DFT results

Task: estimate the HSE result for interstitial Fe in monoclinic HfO2 (space group P21/c) (charge +2, spin 2, about Ci symmetry, nucleus: O with 4 Hf at 2.17 to 2.28 Å, 2.57 Å from the atom with the most spin, mean of 2 alike) (remark: the sign means little, as η is near 1).
Answer: electric quadrupole interaction constant eQV_zz/h of O-17 1.41 MHz and EFG asymmetry parameter η 0.96